DFT results

Formula; Space group; Case; Theory; Result; experimental value
Cs6Tl2Pb3Sn4; P1; -; r²SCAN; "density 4.99 g/cm³; energy above competing phases 16 meV/atom; cohesive energy 2.31 eV/atom"; -
NaRuO3; R-3; -; r²SCAN; "density 4.66 g/cm³; energy above competing phases -23 meV/atom; cohesive energy 4.59 eV/atom"; -
MnFeOF3; P-1; -; r2SCAN+U; "density 4.62 g/cm³; energy above competing phases 124 meV/atom"; -
BeB2; P63/mmc; -; r2SCAN+rVV10; "density 2.62 g/cm³; energy above competing phases 243 meV/atom; cohesive energy 5.36 eV/atom; states at Fermi level 0.03 per eV per atom"; BeB2 (phase not stated): density 2.42 g/cm³ (theoretical density)
NaFe2F6; P312; -; r2SCAN+U; density 3.52 g/cm³; -
Ni3I2O12; P-3; -; r²SCAN; "density 5.23 g/cm³; energy above competing phases 78 meV/atom; cohesive energy 3.49 eV/atom"; -
W3Ir2B13; P-6m2; -; r²SCAN; "density 11.15 g/cm³; energy above competing phases 30 meV/atom; cohesive energy 6.83 eV/atom; states at Fermi level 0.27 per eV per atom"; -
SrAl2Se4; Ama2; -; r2SCAN+rVV10; "density 4.08 g/cm³; energy above competing phases 12 meV/atom; cohesive energy 4.35 eV/atom"; -
BaOs2O6; Cmmm; -; r²SCAN; "density 8.15 g/cm³; energy above competing phases 89 meV/atom; cohesive energy 5.54 eV/atom"; -
Sr4HgS5; C2/m; no spin; r²SCAN; "density 4.27 g/cm³; cohesive energy 4.24 eV/atom"; -
Ca2RuH6; Fm-3m; -; r²SCAN; "density 3.35 g/cm³; energy above competing phases -265 meV/atom; cohesive energy 3.43 eV/atom"; density 3.32 g/cm³ (fluorite-type metal lattice)
MnSbO4; I41md; -; r2SCAN+U; "density 6.08 g/cm³; energy above competing phases 12 meV/atom; states at Fermi level 0.02 per eV per atom"; -
Cu2Fe5S8; P-42m; -; r²SCAN; "density 3.85 g/cm³; cohesive energy 4.17 eV/atom"; -
Ba4Ni3C18; P-3m1; -; r2SCAN+rVV10; "density 4.67 g/cm³; energy above competing phases 20 meV/atom; cohesive energy 6.62 eV/atom; states at Fermi level 0.27 per eV per atom"; -
Cs2RbMnO4; P21/m; -; r2SCAN+U; "density 4.36 g/cm³; energy above competing phases 5 meV/atom"; -
NaUVO6; P3; -; r²SCAN; "density 5.57 g/cm³; energy above competing phases 120 meV/atom; cohesive energy 5.87 eV/atom"; -